First-principles data

According to PW91, ordered Si0.5Ge0.25Sn0.25 in Pmm2, No. 25 (+2% isotropic strain within the (001) plane) (remark: doubtful: the gap is so narrow that the bands may be crossed or inverted) has a calculated smallest valence-to-conduction band gap at the same k-point of 0.298 eV.